DFT results

GGA-PBE gives La4Y2O9 in R3 (+0.5% biaxial strain in the (0001) plane) a mean electron effective mass of 1.14 m_e. GGA-PBE predicts that orthorhombic TiW in Cmmm, No. 65 (+1.6% biaxial strain parallel to (010), zero out-of-plane strain) has a lowest optical phonon at the zone centre (negative if imaginary) of 138.2 cm⁻¹.